Calculated properties

compound & symmetry & functional & formation energy [eV/atom] \\
\hline
Ag$_{5}$NS$_{4}$Cl$_{2}$ & Amm2, #38 & MACE-MPA-0 (machine-learned potential) & -0.01 \\
BeTeO$_{4}$ & I-4, #82 & PBEsol & -1.40 \\
RbMgBi & P4/nmm, #129 & revTPSS & -0.48 \\
PbHgTe$_{2}$ & R-3m, #166 & rSCAN & -0.24 \\